Calculated properties

Crystal, Symmetry, System, Functional, Remark, Result
Al(CH2CHCH2)Cl2(ads) on NiAl(100) with Al termination, -, -, r²SCAN+rVV10//rev-vdW-DF2, the same calculation in rev-vdW-DF2 missed its lab check, "adsorption energy (negative if bound) -3.60 eV; formation energy (against Al(s), CH4(g), HCl(g) and H2(g)) -2.05 eV"
SiH3N(CH3)2 adsorbed on Si-terminated C54-TiSi2(111) precovered with 3.9 (Cp) per nm², -, lateral cell area: 1.82 nm², rev-vdW-DF2, "the layer has a lower arrangement that the search missed; a rough estimate, and no saddle; the path's top lies elsewhere", "energy to press the molecule through the layer, relative to the gas 1.40 eV"
P at the coincidence interface of Cu(111) with two sheets of graphene, -, "one solute atom per 0.66 nm², matched at 12:13 surface cells, rotated by 16.1°, graphene strained by -1.5% and -1.5%", rev-vdW-DF2, "the same calculation in r2SCAN missed its lab check; an idealized interface, with no sites tried inside the graphene", Rice-Wang change in the work of separation per solute atom (negative if embrittling) (solute on the Cu fracture surface) 0.00 eV
"initially bare Si(100), with buckled dimers (p(2×2)), after adding 10.2 Cl per nm²", -, "one impact of a neutral 15 eV Ar atom, incident along the normal, on a line that passes 1.55 Å from Cl 0.7 Å below the top and 1.81 Å from Cl 1.9 Å below the top, slab at 0 K", RPBE on r²SCAN geometries, "not checked against measurements; one trajectory, not a mean", "lasting energy change (of the relaxed slab and whatever left it, at rest, over the untouched slab and the free projectile) 1.75 eV"
C-type yttria, -, "iron substitutional on yttrium, charge -2, spin 3/2, on the Y site with 6 O at a mean 2.28 Å, about C1 symmetry, nucleus: Y with 6 O at 2.25 to 2.36 Å, 3.2 Å from the atom with the most spin, mean of 2 alike", r²SCAN on HSE06 geometries, hardly checked against measurements for such a metal; the isotropic part lacks core polarization, isotropic ⁸⁹Y hyperfine coupling a 3.87 MHz; axial ⁸⁹Y hyperfine coupling b (A∥ = a + 2b) 0.53 MHz
zinc-blende InP, F-43m, "interstitial Na, charge +1, no free-carrier scattering, 1e20 defects/cm³", PBEsol (partly with r²SCAN force constants) + T-matrix and Boltzmann transport, the same calculation in r2SCAN missed its lab check on dopants that give free carriers; the defect's scattering is probably a little low, lattice thermal conductivity at 300 K (free paths limited by boundaries to 20 nm) 3.42 W/(m K); lattice thermal conductivity at 300 K (free paths limited by boundaries to 100 nm) 7.62 W/(m K); lattice thermal conductivity at 300 K (free paths limited by boundaries to 1000 nm) 16.8 W/(m K)
MoF2* + H* → MoF* + HF* over the Mo/Si-terminated (110) face of tetragonal MoSi2, -, -, RPBE//rev-vdW-DF2, this method puts whole depositions too far uphill, reaction energy (each species adsorbed separately) 0.88 eV
non-crystalline SnO2, -, "one He atom, most stable location in one simulation box, center-to-nearest-atom distance in undisturbed glass: 2.34 Å, shortest contact: He···O 2.39 Å", r²SCAN on r²SCAN+rVV10 geometries, not checked against measurements; a learned potential made the glass, "solution energy (from the free gas, negative if bound) 0.34 eV"
CoCl adsorbed on Co/Si-terminated CoSi(100) precovered with 20.5 Co per nm², -, 1.17 nm² cell, rev-vdW-DF2, -, shortest bond from adsorbate Co to surface Co 2.25 Å; shortest bond from adsorbate Cl to surface Co 2.34 Å; Co-Cl bond length within the adsorbate 2.31 Å
cubic boron nitride, F-43m, "bromine at an interstitial site, at the global minimum of its migration energy profile", r2SCAN, a rival form or path lies close; not checked against measurements, "lowest principal value of the elastic dipole (positive if it expands the crystal) (charge -1, Fermi level at the valence band top) 51.8 eV; middle principal value of the elastic dipole (positive if it expands the crystal) (charge -1, Fermi level at the valence band top) 58.4 eV; highest principal value of the elastic dipole (positive if it expands the crystal) (charge -1, Fermi level at the valence band top) 101.1 eV"
amorphous Ga2O3 (a-Ga2O3), -, "O atom (bonded to 3 Ga; 3.10 Å from the defect) at an O vacancy with one H 2.3 Å away (charge -1; as H on metal; the missing O was bonded to 3 Ga; the metals nearest to the vacant site are Ga at 1.0 Å, Ga at 1.7 Å, Ga at 3.0 Å, Ga at 3.5 Å and Ga at 3.6 Å)", HSE06 on r²SCAN geometries, such values missed their lab check; a learned potential made the glass; metals trap two of the electrons; includes a lasting rearrangement of the glass, quadrupole coupling C_Q of ¹⁷O 5.48 MHz
HCl adsorbed on Si-terminated Mo3Si(110) precovered with 8.9 C per nm², -, 1.35 nm² cell, RPBE//rev-vdW-DF2, the same calculation in rev-vdW-DF2 missed its lab check on clean surfaces; the surface itself rearranges; may include a further rebuilding of the surface, adsorption energy (negative if bound) 0.04 eV; change in adsorption energy from the clean surface (positive if weaker) -0.08 eV
hexagonal tantalum aluminum carbide (Ta2AlC), P6_3/mmc, "vacancy-assisted silicon migration, substitutional on the Al site, paired with V_Al", RPBE on r²SCAN geometries, not checked against measurements; activation energies built on it missed their lab check, migration barrier (within the (001) plane) 0.70 eV; top of the highest hop in which the guest moves (above the lowest guest-vacancy pair) 0.48 eV
amorphous HfOF2, -, "reaction Hf* + 4 F* + 4 Sn(acac)2(g) → Hf vacancy + Hf(acac)4(g) + 4 SnF(acac)(g) at a top Hf atom (originally bonded to 6 F), 1.39 nm² cell", ωB97M-V//r²SCAN+rVV10, r2SCAN+rVV10 missed its lab check on which materials etch; one site of one small amorphous model, overall reaction energy per atom removed 2.03 eV
amorphous InGaZnO4 with 6.9 OH per nm², -, "band of the O-H stretch of hydrogen-bonded OH bonded to Ga and Hf (one mode per cell) at the reacting site after the step O-HfCl3* + H2O → O-HfCl2(OH)* + HCl (earlier: HfCl4 binds at O-H and loses Cl as HCl), 1.2 nm² cell", r²SCAN+rVV10, "not checked against measurements; one small patch, and a learned potential made the glass; other bonds also changed, which the equation doesn't show; the product may have lower forms", "infrared intensity (per cell, field normal to the surface) 5.0 km/mol"
wurtzite GaN, P63mc, "Fe on Ga's site next to Li on Ga's site, charge +1, spin 3, about Cs symmetry, nucleus: Ga with 4 N at 1.93 to 1.96 Å, 3.2 Å from the atom with the most spin, mean of 2 alike, the higher in isotropic coupling's size of 2 such", HSE06, may be spin-contaminated, quadrupole coupling eQVzz/h of ⁶⁹Ga 12.0 MHz; field-gradient asymmetry η 0.48; net spin on the atom (in its Voronoi cell) 0.017 electrons; net s spin on the atom (in its PAW sphere) 0.005 electrons; net p spin on the atom (in its PAW sphere) 0.016 electrons; net d spin on the atom (in its PAW sphere) -0.001 electrons